Simulation summary

Formula & System & Functional & Remark & Result \\
\hline
amorphous form of Ga2O3 & O atom (bonded to 4 Ga; 3.67 Å from the defect) at interstitial H (charge -1; as a hydroxyl; nearest metals Ga at 2.4 Å, Ga at 2.5 Å, Ga at 2.7 Å, Ga at 3.3 Å and Ga at 3.3 Å) & r2SCAN meta-GGA & such values missed their lab check; a learned potential made the glass; metals trap two of the electrons; includes a lasting rearrangement of the glass; the sign means little, as η is near 1 & ¹⁷O C_Q 1.83 MHz; electric-field-gradient (EFG) asymmetry η 0.99 \\
amorphous indium zinc oxide with an atomic In:Zn ratio of 1:5 & O atom (bonded to 1 In and 3 Zn; 2.75 Å from the defect) at interstitial H (charge -1; as H on metal; nearest metals Zn at 1.7 Å, In at 1.9 Å, In at 2.8 Å, Zn at 2.8 Å and Zn at 2.9 Å) & r2SCAN meta-GGA & such values missed their lab check; a learned potential made the glass; usually not the lowest form at this charge & ¹⁷O C_Q -3.02 MHz; electric-field-gradient (EFG) asymmetry η 0.55 \\
amorphous In-Zn oxide (In:Zn = 1:3) & O atom (bonded to 1 In and 3 Zn; 3.10 Å from the defect) at two interstitial H from a split H2 (charge 0; as one H on metal and a hydroxyl; the metals nearest to either H are Zn at 1.6 Å, Zn at 1.7 Å, Zn at 2.5 Å, Zn at 2.5 Å and In at 2.7 Å) & HSE06 on r2SCAN geometries & such values missed their lab check; a learned potential made the glass; includes a lasting rearrangement of the glass & ¹⁷O C_Q -2.67 MHz \\
amorphous multicomponent oxide with In, Ga and Zn cations in a mole ratio of 2:3:1 & O atom (bonded to 1 In, 1 Ga and 2 Zn; to 1 In, 1 Ga and 1 Zn without the defect; 3.99 Å from the defect) at interstitial H (charge -1; as a hydroxyl; nearest metals Zn at 2.3 Å, Ga at 2.5 Å, In at 2.7 Å, In at 3.0 Å and Ga at 3.1 Å) & HSE06 on r2SCAN geometries & such values missed their lab check; a learned potential made the glass; it may ionize in a larger cell; metals trap two of the electrons, and in HSE06 such forms are almost never as stable as charge +1; includes a lasting rearrangement of the glass; the sign means little, as η is near 1 & ¹⁷O C_Q 2.92 MHz \\
amorphous Ga-Zn oxide (Ga:Zn = 1:2) & O atom (bonded to 1 Ga and 2 Zn at 1.81 to 1.93 Å), defect-free, quenched sample 6 & HSE06 on r2SCAN geometries & such values missed their lab check; a learned potential made the glass; the sign means little, as η is near 1 & ¹⁷O C_Q 4.32 MHz \\
amorphous indium gallium oxide with an atomic In:Ga ratio of 1:5 & O atom (bonded to 3 Ga; 2.62 Å from the defect) at interstitial H (charge -1; as a hydroxyl; nearest metals Ga at 2.3 Å, Ga at 2.5 Å, Ga at 2.6 Å, Ga at 2.7 Å and Ga at 2.7 Å) & HSE06 on r2SCAN geometries & such values missed their lab check; a learned potential made the glass; metals trap two of the electrons, and in HSE06 such forms are almost never as stable as charge +1; includes a lasting rearrangement of the glass & ¹⁷O C_Q 7.52 MHz \\
amorphous multicomponent oxide with In, Ga and Zn cations in a mole ratio of 1:3:2 & O atom (bonded to 1 Ga and 3 Zn at 1.89 to 2.35 Å), quenched structure 6, no defects & HSE06 on r2SCAN geometries & such values missed their lab check; a learned potential made the glass & ¹⁷O C_Q 3.52 MHz \\
amorphous indium zinc oxide with an atomic In:Zn ratio of 2:1 & O atom (bonded to 3 In and 1 Zn; 2.80 Å from the defect) at an O vacancy (charge +2; the missing O was bonded to 3 In; nearest metals In at 2.3 Å, In at 2.3 Å, In at 2.4 Å, Zn at 3.1 Å and In at 3.6 Å) & HSE06 on r2SCAN geometries & such values missed their lab check; a learned potential made the glass & ¹⁷O C_Q 2.87 MHz \\
amorphous indium zinc oxide with an atomic In:Zn ratio of 5:1 & O atom (bonded to 4 In; 3.10 Å from the defect) at an O vacancy (charge 0; the missing O was bonded to 3 In; nearest metals In at 1.7 Å, In at 1.8 Å, In at 2.1 Å, In at 3.5 Å and In at 3.8 Å) & r2SCAN meta-GGA & such values missed their lab check; a learned potential made the glass; it may ionize in a larger cell & ¹⁷O C_Q -2.48 MHz; electric-field-gradient (EFG) asymmetry η 0.89 \\
amorphous form of InGaZnO4 & O atom (bonded to 1 In, 1 Ga and 1 Zn; 3.34 Å from the defect) at an O vacancy holding one H (charge -1; as H on metal; the missing O was bonded to 1 In, 1 Ga and 1 Zn; nearest metals Ga at 1.7 Å, Zn at 1.7 Å, In at 2.4 Å, Ga at 2.6 Å and In at 2.9 Å) & LAK on r2SCAN geometries & such values missed their lab check; a learned potential made the glass; it may ionize in a larger cell; metals trap two of the electrons, and in HSE06 such forms are almost never as stable as charge +1; the sign means little, as η is near 1 & ¹⁷O C_Q 2.61 MHz \\
amorphous In-Ga-Zn oxide (In:Ga:Zn = 3:2:1) & O atom (bonded to 2 In and 1 Ga at 1.85 to 2.19 Å), defect-free, quenched sample 6 & HSE06 on r2SCAN geometries & such values missed their lab check; a learned potential made the glass & ¹⁷O C_Q 4.88 MHz \\
amorphous indium gallium oxide with an atomic In:Ga ratio of 3:1 & O atom (bonded to 4 In; 3.95 Å from the defect) at interstitial H (charge -1; as H on metal; nearest metals In at 1.8 Å, In at 1.9 Å, In at 3.0 Å, In at 3.1 Å and In at 3.1 Å) & r2SCAN meta-GGA & such values missed their lab check; a learned potential made the glass; usually not the lowest form at this charge & ¹⁷O C_Q -1.30 MHz; electric-field-gradient (EFG) asymmetry η 0.83 \\
amorphous gallium zinc oxide with an atomic Ga:Zn ratio of 1:5 & O atom (bonded to 4 Zn; to 5 Zn without the defect; 3.28 Å from the defect) at interstitial H (charge -1; as a hydroxyl; nearest metals Zn at 2.4 Å, Zn at 2.5 Å, Zn at 2.6 Å, Zn at 2.6 Å and Zn at 2.8 Å) & HSE06 on r2SCAN geometries & such values missed their lab check; a learned potential made the glass; it may ionize in a larger cell; metals trap two of the electrons, and in HSE06 such forms are almost never as stable as charge +1; includes a lasting rearrangement of the glass & ¹⁷O C_Q -2.51 MHz \\
amorphous gallium zinc oxide with an atomic Ga:Zn ratio of 5:1 & O atom (bonded to 3 Ga at 1.82 to 2.00 Å), quenched structure 3, no defects & HSE06 on r2SCAN geometries & such values missed their lab check; a learned potential made the glass & ¹⁷O C_Q 3.73 MHz \\
amorphous multicomponent oxide with In, Ga and Zn cations in a mole ratio of 4:1:1 & O atom (bonded to 4 In; 3.20 Å from the defect) at interstitial H (charge +1; as a hydroxyl; nearest metals In at 2.5 Å, In at 2.5 Å, In at 2.8 Å, In at 3.0 Å and In at 3.3 Å) & HSE06 on r2SCAN geometries & such values missed their lab check; a learned potential made the glass & ¹⁷O C_Q -2.60 MHz \\
amorphous indium gallium oxide with an atomic In:Ga ratio of 1:2 & O atom (bonded to 1 In and 2 Ga at 1.80 to 2.39 Å), quenched structure 6, no defects & HSE06 on r2SCAN geometries & such values missed their lab check; a learned potential made the glass & ¹⁷O C_Q 5.19 MHz \\